At the r2SCAN+rVV10, with faces that a learned potential relaxed and DFT didn't level, the cesium tin telluride CsSnTe2 (space group #2) shows a nanoparticle formation energy ΔE_f at a size of 5 nm, using slab models relaxed only with a machine-learned interatomic potential of -0.623 eV/atom.

At the r2SCAN level, Zr2Sm2O5SeS (space group #12) shows a cell volume per atom of 17.5 Å3/atom.

According to r2SCAN, the (0001) surface plane of zirconium gallium lead nitride Zr4GaPb2N2 (space group #156) (slab: large) has a CO adsorption energy (r2SCAN) of -0.58 eV.

At the HSEsol level, the lithium silver gold oxide Li2AgAuO2 (space group #69) shows a cell volume per atom of 12.9 Å3/atom.